{"compound": "tetragonal AuNiPd₄", "space_group": "No. 123", "method": "HSE06", "atomic volume [A^3/atom]": 14.9}
{"compound": "tetragonal Co₂Pt₅Ni", "space_group": "No. 139", "method": "r2SCAN", "atomic volume [A^3/atom]": 14.0}
{"compound": "In4AlN5", "space_group": "I-4m2", "method": "GFN1-xTB (tight binding)", "elastic stiffness constant C44 [GPa]": 37.75, "polycrystalline Poisson's ratio ν (Hill average)": 0.323, "hardness (Vickers, empirical estimate) [GPa]": 4.886, "longitudinal wave velocity of the polycrystalline aggregate [km/s]": 4.659, "aggregate shear-wave velocity VS [km/s]": 2.383, "Debye temperature from elastic wave velocities [K]": 314.0}
{"compound": "hexagonal Zr₄O₂SbS", "space_group": "No. 187", "system": "on the lattice of Zr4C2SbS", "method": "HSE06", "theoretical bandgap energy [eV]": 0.00}
{"compound": "α-quartz GeO2", "space_group": "P3121", "system": "+1.6% uniaxial strain along [1-100]", "method": "r2SCAN", "strain-induced change in total energy [meV atom⁻¹]": 0.540, "σ (uniaxial, tension positive) [GPa]": 0.802}
{"compound": "tetragonal VTlK₂Se₄", "space_group": "No. 121", "system": "at 1.5 GPa", "method": "PET-OMat-S+D3(BJ) (machine-learned potential)", "atomic volume [A^3/atom]": 27.5}
{"compound": "rhombohedral GaRuSr₂", "space_group": "No. 160", "system": "at 4.5 GPa", "method": "rev-vdW-DF2", "theoretical bandgap energy [eV]": 0.00}
{"compound": "cubic Ca2Sn", "space_group": "Fm-3m", "method": "r2SCAN", "E_f [eV/atom]": -0.75}
{"compound": "rhombohedral AgBa₂P", "space_group": "No. 160", "method": "r2SCAN", "theoretical bandgap energy [eV]": 1.00}
{"compound": "K2NiF4-type PbBa₂O₄", "method": "rev-vdW-DF2", "theoretical direct band gap [eV]": 1.562}
{"compound": "monoclinic CdNbI₄", "space_group": "No. 12", "method": "r2SCAN+D3(BJ)", "E_f [eV/atom]": -0.66}
{"compound": "monoclinic CuMnSr₄O₆", "space_group": "No. 12", "method": "PBEsol", "net magnetic moment μ [Bohr magnetons per atom]": 0.33}